1. monoclinic Ge₂Si₃ [#15], (001) slab, 12.4 Å slab, dangling bonds saturated with H: r2SCAN ionization energy 4.8 eV
2. monoclinic In₄TeS₃ [#6], Ge_In defect (site 3 of 4), doped with 6.25% germanium: HSE06 calculated max. energy gap near E_F 0.702 eV, calculated HOMO-LUMO energy gap ΔE_HL 0.621 eV, net μ_spin per cell 1 Bohr magnetons, max. atomic spin moment m_s 0.180 Bohr magnetons